Σ33 (225)[1-10] CSL symmetric tilt grain boundary in Cu (fcc); r²SCAN (remark: not checked against measurements; the work of separation may be too high; may not be converged; may depend on the cell's size); ideal work of separation: 3.11 J m-2
aqueous oxidation of the Si-Si bond of Si(GeH3)2(OH)-SiH3 (a cluster model of SiGe) by peracetic acid, microsolvated by 3 additional H2O, c(etchant) = 1 mol/L, oxidation in multiple steps; r2SCAN-D4/SMD//B3LYP-D4 (remark: this method missed its lab check); ΔG(separated reactants → reactant complex) at 25 °C: 16.5 kJ/mol; ΔG‡(TS1) relative to separated reactants (Si–O formation + 2 H transfers, 25 °C): 65.5 kJ/mol; relative Gibbs energy of the intermediate adduct (25 °C, separated reactants taken as zero): 61.3 kJ/mol; G_rel of TS2 (Si–O formation, Si–Si and O–O scission, 25 °C, zero at isolated reactants): 55.2 kJ/mol; Gibbs free energy change from the separated reactants to the product complex at 25 °C: -490.0 kJ/mol
bare W(110) slab, MoCl5 adsorbed on a full inhibitor layer of ethanethiol (bound by EtSH → C2H5S* + ½ H2; 6.1 per nm²), lateral cell area: 1.48 nm²; transition-state theory on rev-vdW-DF2//r2SCAN+rVV10 (remark: not checked against measurements; each molecule is taken to wait as the bound ion; the adsorbed precursor is ionized, so this holds only at about one per cell; with estimated vibrations); Arrhenius E_des for intact molecular desorption at 400 °C: 1.24 eV; log10(k_des/s⁻¹) for molecular desorption at 250 °C: 4.9; log10(k_des/s⁻¹) for molecular desorption at 400 °C: 7.6; log10(k_des/s⁻¹) for molecular desorption at 550 °C: 9.2
gas-phase dissociative electron attachment e⁻ + IrCp(OH2) → Ir(OH2) + Cp⁻; PBE0-D3(BJ)//ωB97X-D3(BJ) (remark: not checked against measurements; includes a large, rough spin-orbit shift; a ground state's spin is unsure); thermochemical threshold at 0 K: 1.76 eV
initially clean Pd(111) after adsorption of 7.6 H atoms per nm², lateral cell area of 0.79 nm²; r2SCAN+rVV10 (remark: its electronic state is in doubt; r2SCAN+rVV10's magnetism here may be an artefact); N_broken (back bonds, per cell): 0.0
Ge2 Sr1 Zn2 (I4/mmm), crystal structure from r2SCAN; PBEsol + Boltzmann transport with a constant relaxation time (remark: the same calculation in r2SCAN missed its lab check on Hall coefficients for a constant mean free path); normal Hall coefficient at 295 K (low field along a, negative for n-type conduction): 6.78 ×10⁻¹⁰ m³/C; weak-field ordinary Hall constant at 295 K for a c-axis field (positive if hole-like): 0.437 ×10⁻¹⁰ m³/C; directionally averaged low-field Hall coefficient R_0 at T = 295 K: 4.67 ×10⁻¹⁰ m³/C
amorphous Ta2O5 with 4.7 OH per 100 Å² of surface, bis(acetylacetonato)dicarbonylruthenium adsorbed, lateral cell area: 1.27 nm²; r2SCAN+rVV10 (remark: crowded by its periodic images; one patch of a glass that a learned potential made; the slab has a lower form); closest approach of the molecule's O to any surface H atom: 1.74 Å; q_Bader of the adsorbed molecule: 0.08 e
low-density amorphous structure of InGaZnO4 at 5.24 grams per cubic centimetre, O atom (neighbours Ga at 1.84 Å (which has 4 O), Ga at 1.88 Å (3 O), In at 2.07 Å (5 O); 2.97 Å from the defect) at an O vacancy (charge 0; the missing O was bonded to 1 In, 1 Ga and 1 Zn; nearest metals Ga at 1.5 Å, Zn at 1.7 Å, In at 2.3 Å, Zn at 3.0 Å and Zn at 3.2 Å); LAK ΔSCF on r2SCAN geometries (remark: not checked against measurements; a learned potential made the glass; the structure isn't a minimum in HSE06); O 1s core-level shift (CLS) from the mean O binding energy in the pristine film: 0.46 eV
CH3N(CH)CH3 adsorbate on Co(0001); r2SCAN+rVV10//rev-vdW-DF2 (remark: the same calculation in rev-vdW-DF2 missed its lab check); ΔE_f (vs. CH4(g), NH3(g), H2(g)): 2.92 eV
amorphous In-Ga-Zn-O (In:Ga:Zn = 3:1:1), O atom (bonded to 3 In and 1 Ga at 1.86 to 2.50 Å), non-defective cell, melt-quench realization 1; HSE06 on r2SCAN geometries (remark: such values missed their lab check; a learned potential made the glass); nuclear quadrupole coupling constant C_Q of ¹⁷O: -3.44 MHz
rutile TiO2 with 1 Ti replaced by Y and 1 interstitial lithium in a supercell of 8 formula units, most stable of the configurations tested, unstressed P1 structure, axes as in ideal rutile with a ≤ b; PBEsol on r2SCAN+rVV10 geometries (remark: not checked against measurements); ⟨Z*_aa⟩ of O: -2.53 e; mean Born charge of oxygen in the b direction: -2.70 e; mean cc component of the Born effective charge tensor of O: -3.30 e; ⟨Z*_aa⟩ of Li: 1.00 e; mean Born charge of lithium in the b direction: 1.23 e; mean cc component of the Born effective charge tensor of Li: 0.85 e
2L In2S3 (α-In2Se3 type, fourfold sides inward, AcBbA BcCaB), site letters run upward, cations lowercase and anions uppercase, external field D/ε0 measured along the upward surface normal, nuclei fixed; r2SCAN+rVV10 (remark: not checked against measurements); clamped-ion out-of-plane polarizability per unit area over ε_0 (derivative of the potential step with respect to the field): 15.38 Å
amorphous WO3 with 4.1 OH per nm² (a model of tungsten's native oxide), tetraisopropoxohafnium adsorbed, 1.46 nm² cell, gas at 10 Pa; transition-state theory on ωB97M-V//r2SCAN+rVV10 (remark: not checked against measurements; one patch of a glass that a learned potential made); log10(equilibrium coverage) of the molecularly adsorbed species at 250 °C, as a fraction of sites and with reactions neglected: 0.0
AlN(0001), with three F for every four top Al atoms, Cl atom (bonded to Al of the surface) of reacted AlMe2Cl (split into C2H6Al (on Al and F) and Cl (on Al)), coverage 1.00 per nm²; PBEsol ΔSCF on r2SCAN+rVV10 geometries (remark: not checked against measurements; the slab has an unscreened polarization field; other products may be lower); core-level Cl 2p3/2 binding-energy shift (relative to Cl bonded to Al in gaseous AlMe2Cl): -0.70 eV
aqueous reaction H2O + H6O9Si3 (SMILES O[Si]1(O)O[Si](O)(O)O[Si](O)(O)O1) → Si(OH)3(OSi(OH)2(OSi(OH)3)), solutes in molecular (undissociated) form, 1 M in pure water, implicit solvation only; r2SCAN-D4/SMD//B3LYP-D4 (remark: checked against only a few measurements); reaction free energy at 25 °C: 15.7 kJ/mol
the reaction Ir(acac)(CO)2(g) + 9/2 CH3OH(g) → Ir(s) + 4 CH3CHO(g) + 7/2 HCHO(g) + H2O(g), acac: acetylacetonate; ωB97M(2) with measured sublimation enthalpies (remark: the same calculation in ωB97M-V missed its lab check); ΔH(298 K) of reaction: 3.57 eV